{"compound": "ordered In0.125Al0.875N", "space_group": "Cm", "system": "lanthanum at the aluminum position, atomically ordered alloy, substitution at the 2a Wyckoff site, 4 neighbouring N atoms, average site–N distance 1.91 Å", "method": "DFT-r2SCAN", "distance between La and its nearest neighbor N in the +1 charge state [Å]": 2.28, "La off-site displacement, q = +1 [Å]": 0.17, "distance between La and its nearest neighbor N in the 0 charge state [Å]": 2.29, "La off-site displacement, q = 0 [Å]": 0.05}